ZrPtSe4, atomically thin sheet; PW91; conduction band minimum below the vacuum level: 4.74 eV